1. chemisorbed H atom on acac-modified Ru(0001) (ligand density 1.9 nm⁻²), 1.59 nm² cell, acac: acetylacetonate: RPBE//rev-vdW-DF2 (remark: the same calculation in rev-vdW-DF2 missed its lab check on clean surfaces) energy of formation from H2(g) -0.35 eV
2. Zn–Cs pair (neutral atoms, isolated), lowest-lying state found, measured from the free-atom dissociation limit: scalar-relativistic PBE0 (remark: not checked against measurements) energy relative to the separated atoms at R = 2.2 Å 3.328 eV, energy relative to the separated atoms at R = 2.4 Å 2.034 eV, energy relative to the separated atoms at R = 2.6 Å 1.281 eV, energy relative to the separated atoms at R = 2.8 Å 0.842 eV, energy relative to the separated atoms at R = 3 Å 0.458 eV, energy relative to the separated atoms at R = 3.25 Å 0.173 eV
3. gaseous CuF(OH), name: fluoro(hydroxo)copper: binary-encounter-Bethe (BEB) theory on Hartree-Fock orbitals with an ωB97M-V threshold (remark: not checked against measurements; Hartree-Fock's electronic state may differ from DFT's) Maxwellian electron-impact ionization rate coefficient at Te = 2 eV 4.3e-17 m³/s, Maxwellian electron-impact ionization rate coefficient at Te = 3 eV 4.7e-16 m³/s, Maxwellian electron-impact ionization rate coefficient at Te = 5 eV 4e-15 m³/s, Maxwellian electron-impact ionization rate coefficient at Te = 10 eV 2.7e-14 m³/s
4. CH3CCH2 adsorbate on NiSi2(111), Si-terminated: rev-vdW-DF2 net Bader charge of the adsorbate -0.65 e, Δφ on adsorption at 1.15 nm² per adsorbate -0.26 eV, harmonic ν_max of the adsorbate 3098 cm-1
5. reaction Al(CH3CH(CH2)CH3)2(N(CH3)2)* → Al(CH3CH(CH2)CH3)2* + N(CH3)2* on Al-terminated Al3Ti(110): rev-vdW-DF2 (remark: this method puts whole depositions too far uphill) reaction energy relative to isolated adsorbed species, without coadsorbate interactions -0.04 eV
6. the gas-phase reaction Sb(SiH3)3 → Sb(SiH3)2 + SiH3: ωB97M(2)//PBE0-D3(BJ) bond dissociation enthalpy at 298 K 255.6 kJ mol⁻¹
7. Cl-terminated Si(001)-(2×1) under −1.5% in-plane strain, reaction H(g) + Cl* → HCl(g) (abstraction by a radical) at a surface Si atom, 2.29 nm² supercell: r²SCAN+rVV10 zero-point vibrational contribution to the activation energy out of the adsorbed precursor state 0.00 eV, ΔZPE of the transition state relative to the separated reactants 0.02 eV, change in zero-point energy on adsorption, before reaction 0.02 eV, zero-point energy correction to the reaction energy from the separated reactants to the separated products 0.14 eV
8. amorphous GaZnO_x (Ga/Zn = 2/1), O atom (bonded to 2 Ga and 1 Zn; 3.72 Å from the defect) at an O vacancy holding two H (charge 0; as two H on metals; the missing O was bonded to 3 Ga; nearest metals Ga at 1.9 Å, Ga at 2.0 Å, Ga at 2.4 Å, Ga at 3.3 Å and Ga at 3.4 Å): r²SCAN (remark: not checked against measurements; a learned potential made the glass; with the core hole its sign may differ) initial-state chemical shift of the O 1s binding energy from its mean in the defect-free film 0.53 eV, initial-state O 1s core-level binding energy shift relative to the same atom in the defect-free structure 0.10 eV
9. rock-salt MgO with 2 Be for Mg in 16 formula units, one quasi-random cell, (001) film at +2% biaxial strain, space group P1, pseudocubic axes a ≤ b, single domain at 0 K and fixed strain: r²SCAN+rVV10 with PBEsol's Born charges and ε∞ (remark: not checked against measurements; r2SCAN+rVV10 misses the rise in permittivity seen in real (Be,Mg)O films) cross-plane relative permittivity εr from the D–E chord between ±1 MV/cm 8.34, through-thickness polarization induced by a 1 MV/cm field (polarity with the weaker response) 0.65 μC cm⁻², stored energy density U (E = 1 MV/cm, out of plane, stiffer polarity) 0.32 J/cm³
10. YF3(010), reaction Y(acac)2* + F* + Hacac(g) → Y(acac)3* + HF(g) at a top Y atom (originally bonded to 8 F), 1.66 nm² cell: RPBE//r²SCAN+rVV10 (remark: not checked against measurements; a state may be metastable) reaction energy of ligand uptake 2.00 eV
11. undoped tetragonal HfO2 (P42/nmc) with charge-uncompensated vacancies on 1.56% of O sites, sharing the in-plane lattice of the polar phase's (111) film at +2% biaxial strain, in the orientation where its own energy is lowest, Hf32O63 computational cell: LDA (remark: the same calculation in r2SCAN+rVV10 missed its lab check; the tetragonal cell is distorted, and is tetragonal only on average) average clamped static dielectric constant 32.5, static relative permittivity perpendicular to the film plane, strain held fixed, 4-fold axis inclined about 55° to the normal 26.1, lowest principal static dielectric constant at constant strain 18.3, intermediate principal low-frequency dielectric constant at constant strain, ionic plus electronic 31.2, highest principal static relative permittivity at constant strain 48.2
12. gas-phase dissociative electron attachment e⁻ + Ni(MeCp)(OH) → Ni(MeCp) + OH⁻: PBE0-D3(BJ)//ωB97X-D3(BJ) (remark: not checked against measurements) thermodynamic energy threshold E_thr at 0 K 2.52 eV